Compound & Symmetry & System & Theory & Volume [Å³/atom] \\
\hline
CdGaAsS & R3m & -1% biaxial strain in the (0001) plane & LDA & 22.7 \\